First-principles data

crystal, symmetry, theory, result
CaInAlS4, Cmcm, r²SCAN+SOC, valence-band spin splitting 0.00 meV; spin-splitting coefficient α_VB 0.00 eV Å; conduction-band spin splitting 0.00 meV; linear spin-splitting coefficient of the conduction band 0.00 eV Å
CsK2Mg2F7, I4/mmm, r²SCAN+SOC, valence-band spin splitting 0.00 meV; spin-splitting coefficient α_VB 0.00 eV Å; conduction-band spin splitting 0.00 meV; linear spin-splitting coefficient of the conduction band 0.00 eV Å
C5H3CdN5O2, P21/c, r²SCAN+SOC, valence-band spin splitting 0.00 meV; spin-splitting coefficient α_VB 0.00 eV Å; conduction-band spin splitting 0.00 meV; linear spin-splitting coefficient of the conduction band 0.00 eV Å
Ga2GeBr8, C2/m, r²SCAN+SOC, valence-band spin splitting 0.00 meV; spin-splitting coefficient α_VB 0.00 eV Å; conduction-band spin splitting 0.00 meV; linear spin-splitting coefficient of the conduction band 0.00 eV Å
C14H9Cl3N2OS, P-1, r²SCAN+SOC, valence-band spin splitting 0.00 meV; spin-splitting coefficient α_VB 0.00 eV Å; conduction-band spin splitting 0.00 meV; linear spin-splitting coefficient of the conduction band 0.00 eV Å
CaHf(PO4)2, P-3m1, r²SCAN+SOC, valence-band spin splitting 0.00 meV; spin-splitting coefficient α_VB 0.00 eV Å; conduction-band spin splitting 0.00 meV; linear spin-splitting coefficient of the conduction band 0.00 eV Å
KPbBr3, R3c, r²SCAN+SOC, valence-band spin splitting 14 meV; spin-splitting coefficient α_VB 0.39 eV Å; conduction-band spin splitting 150 meV; linear spin-splitting coefficient of the conduction band 1.2 eV Å
CaGa2O4, Pna21, r²SCAN+SOC, valence-band spin splitting 5 meV; spin-splitting coefficient α_VB 0.11 eV Å; conduction-band spin splitting 0.00 meV
Ba2BiTaS6, C2/m, r²SCAN+SOC, valence-band spin splitting 0.00 meV; spin-splitting coefficient α_VB 0.00 eV Å; conduction-band spin splitting 0.00 meV; linear spin-splitting coefficient of the conduction band 0.00 eV Å
SrCaHf2O6, Pmc21, r²SCAN+SOC, valence-band spin splitting 14 meV; spin-splitting coefficient α_VB 0.23 eV Å; CB split-off energy 0.24 eV; conduction-band spin splitting 0.00 meV; linear spin-splitting coefficient of the conduction band 0.11 eV Å
NaAgBr4, P21/c, r²SCAN+SOC, valence-band spin splitting 0.00 meV; spin-splitting coefficient α_VB 0.00 eV Å; conduction-band spin splitting 0.00 meV; linear spin-splitting coefficient of the conduction band 0.00 eV Å
Nb2O5, P21/m, r²SCAN+SOC, valence-band spin splitting 0.00 meV; spin-splitting coefficient α_VB 0.00 eV Å; conduction-band spin splitting 0.00 meV; linear spin-splitting coefficient of the conduction band 0.00 eV Å
PbIn2Br4, C2/m, r²SCAN+SOC, valence-band spin splitting 0.00 meV; spin-splitting coefficient α_VB 0.00 eV Å; conduction-band spin splitting 0.00 meV; linear spin-splitting coefficient of the conduction band 0.00 eV Å
CdZnO2, Cm, r²SCAN+SOC, valence-band spin splitting 11 meV; conduction-band spin splitting 0.00 meV
Rb2PtSb2, Cmcm, r²SCAN+SOC, valence-band spin splitting 0.00 meV; spin-splitting coefficient α_VB 0.00 eV Å; conduction-band spin splitting 0.00 meV; linear spin-splitting coefficient of the conduction band 0.00 eV Å
KTlGeSe3, C2/m, r²SCAN+SOC, valence-band spin splitting 0.00 meV; spin-splitting coefficient α_VB 0.00 eV Å; conduction-band spin splitting 0.00 meV; linear spin-splitting coefficient of the conduction band 0.00 eV Å
CsKSnS3, C2/m, r²SCAN+SOC, valence-band spin splitting 0.00 meV; spin-splitting coefficient α_VB 0.00 eV Å; conduction-band spin splitting 0.00 meV; linear spin-splitting coefficient of the conduction band 0.00 eV Å
Ba3Sn2Sb4, C2/c, r²SCAN+SOC, valence-band spin splitting 0.00 meV; spin-splitting coefficient α_VB 0.00 eV Å; conduction-band spin splitting 0.00 meV; linear spin-splitting coefficient of the conduction band 0.00 eV Å
Ga2SbOCl7, P21/m, r²SCAN+SOC, valence-band spin splitting 0.00 meV; spin-splitting coefficient α_VB 0.00 eV Å; conduction-band spin splitting 0.00 meV; linear spin-splitting coefficient of the conduction band 0.00 eV Å
δ-GaSe, P63mc, r²SCAN+SOC, valence-band spin splitting 0.00 meV; conduction-band spin splitting 0.00 meV
Sr4RhTaO8, Cmmm, r²SCAN+SOC, valence-band spin splitting 0.00 meV; spin-splitting coefficient α_VB 0.00 eV Å; conduction-band spin splitting 0.00 meV; linear spin-splitting coefficient of the conduction band 0.00 eV Å
LiScHfO4, Imma, r²SCAN+SOC, valence-band spin splitting 0.00 meV; spin-splitting coefficient α_VB 0.00 eV Å; conduction-band spin splitting 0.00 meV; linear spin-splitting coefficient of the conduction band 0.00 eV Å
PtS2, R-3m, r²SCAN+SOC, valence-band spin splitting 0.00 meV; spin-splitting coefficient α_VB 0.00 eV Å; conduction-band spin splitting 0.00 meV; linear spin-splitting coefficient of the conduction band 0.00 eV Å
stannite Cu2BeSnS4, -, r²SCAN+SOC, valence-band spin splitting 0.00 meV; spin-splitting coefficient α_VB 0.06 eV Å; conduction-band spin splitting 2 meV; linear spin-splitting coefficient of the conduction band 0.27 eV Å